Calculated properties

Task: estimate the DFT-PBEsol result for Sn2GeSi (Pmm2).
Answer: density of states N(E) averaged over approximately E_F ± 0.2 eV 0.063 states/eV per atom

Q: What does optB86b-vdW give for Co4GeSn (P-6m2, no. 187)?
A: The density of states N(E) averaged over approximately E_F ± 0.2 eV is 1.408 states/eV per atom, the spin polarisation in the vicinity of the Fermi level is -48.87 % and the highest spin moment of any atom is 0.810 μB.

Q: What does DFT-r2SCAN give for HfMoS4 (P-6m2, no. 187) (remark: doubtful)?
A: The density of states N(E) averaged over approximately E_F ± 0.2 eV is 0.118 states/eV per atom.

Q: What does DFT-PBEsol give for Ti2GeSi3 (Amm2, no. 38)?
A: The density of states N(E) averaged over approximately E_F ± 0.2 eV is 0.816 states/eV per atom.